At the DFT-r2SCAN level, cubic SnIrNiSc (F$\bar{4}$3m, cubic) shows a density of states at the Fermi level of 0.45 per eV per atom.

At the DFT-r2SCAN level, monoclinic Sn$_2$Ni$_2$Sr (C2/m, monoclinic) shows a density of states at the Fermi level of 0.53 per eV per atom.

According to DFT-r2SCAN, monoclinic Ga$_5$In$_2$ (C2/m, monoclinic) has a density of states at the Fermi level of 0.35 per eV per atom.

At the DFT-r2SCAN level, tetragonal Al$_4$Au$_3$NiCa$_2$ (P$\bar{4}$m2, tetragonal) shows a density of states at the Fermi level of 0.46 per eV per atom.

At the DFT-r2SCAN level, tetragonal ZnNiY$_2$C (P4/mmm, tetragonal) shows a density of states at the Fermi level of 0.75 per eV per atom.

According to DFT-r2SCAN, monoclinic Pt$_6$RhRu$_2$ (C2/m, monoclinic) has a density of states at the Fermi level of 1.33 per eV per atom.

According to DFT-r2SCAN, tetragonal PdCo$_2$Nb$_2$ (P4/mbm, tetragonal) has a density of states at the Fermi level of 0.56 per eV per atom.

According to r2SCAN+rVV10, monoclinic BaSb$_2$As (C2/m, monoclinic) has a density of states at the Fermi level of 0.14 per eV per atom.

At the DFT-r2SCAN level, orthorhombic La$_6$Ge$_2$Bi (Immm, orthorhombic) shows a density of states at the Fermi level of 0.72 per eV per atom.

According to DFT-r2SCAN, NiRu2Pt8 (C2/m) has a density of states at the Fermi level of 1.15 per eV per atom.

At the DFT-r2SCAN level, Ba2Pd4SbAs3 (P-4m2) shows a density of states at the Fermi level of 0.54 per eV per atom.

According to DFT-r2SCAN, tetragonal AlZnMn$_2$ (P4/mmm, tetragonal) has a density of states at the Fermi level of 0.52 per eV per atom.

At the r2SCAN+rVV10 level, rhombohedral Bi$_4$Ga$_4$CdS (R3m, rhombohedral) shows a density of states at the Fermi level of 0.018 per eV per atom.

According to r2SCAN+rVV10, CeSbTe (P4/nmm) has a density of states at the Fermi level of 0.62 per eV per atom.

At the DFT-r2SCAN level, tetragonal TaTiSi$_2$Sb$_2$ (P4mm, tetragonal) shows a density of states at the Fermi level of 0.29 per eV per atom.

According to r2SCAN+rVV10, rhombohedral CrSeS (R3m, rhombohedral) has a density of states at the Fermi level of 0.52 per eV per atom.

At the DFT-r2SCAN level, orthorhombic Al$_9$Ir$_3$Ba$_2$ (Cmcm, orthorhombic) shows a density of states at the Fermi level of 0.27 per eV per atom.

According to DFT-r2SCAN, cubic Ga$_3$CoY (Pm$\bar{3}$m, cubic) has a density of states at the Fermi level of 0.34 per eV per atom.

According to DFT-r2SCAN, tetragonal Ir$_4$Y$_5$Si$_{10}$ (P4/mbm, tetragonal) has a density of states at the Fermi level of 0.36 per eV per atom.

At the DFT-r2SCAN level, monoclinic IrRh$_3$Fe (P2$_1$/m, monoclinic) shows a density of states at the Fermi level of 0.95 per eV per atom.

According to r2SCAN+rVV10, monoclinic AgY$_4$Te$_2$Se (P2/m, monoclinic) has a density of states at the Fermi level of 0.58 per eV per atom.

According to DFT-r2SCAN, Ti8NbMo2 (C2/m) has a density of states at the Fermi level of 1.35 per eV per atom.

At the DFT-r2SCAN level, orthorhombic Pd$_3$Sr$_2$P$_3$ (Immm, orthorhombic) shows a density of states at the Fermi level of 0.26 per eV per atom.

At the DFT-r2SCAN level, tetragonal Sn$_4$In$_5$Mg (P4/mmm, tetragonal) shows a density of states at the Fermi level of 0.48 per eV per atom.

According to DFT-r2SCAN, orthorhombic Sn$_3$In$_3$La$_2$ (Pmmm, orthorhombic) has a density of states at the Fermi level of 0.49 per eV per atom.

At the DFT-r2SCAN level, rhombohedral Pd$_3$MgCs$_2$F$_{12}$ (R$\bar{3}$m, rhombohedral) shows a density of states at the Fermi level of 0.063 per eV per atom.

At the DFT-r2SCAN level, cubic GaAuAgSc (F$\bar{4}$3m, cubic) shows a density of states at the Fermi level of 0.34 per eV per atom.

According to DFT-r2SCAN, tetragonal Ga$_8$MnZr$_2$ (P4/mmm, tetragonal) has a density of states at the Fermi level of 0.33 per eV per atom.

According to DFT-r2SCAN, SrCaAgSi3 (Fmmm) has a density of states at the Fermi level of 0.14 per eV per atom.

According to r2SCAN+rVV10, TiCuBi (Pmma) has a density of states at the Fermi level of 0.53 per eV per atom.

At the DFT-r2SCAN level, orthorhombic ZnMg$_4$Ca (Pmma, orthorhombic) shows a density of states at the Fermi level of 0.43 per eV per atom.

At the DFT-r2SCAN level, orthorhombic Cu$_5$Mg$_3$ (Cmmm, orthorhombic) shows a density of states at the Fermi level of 0.30 per eV per atom.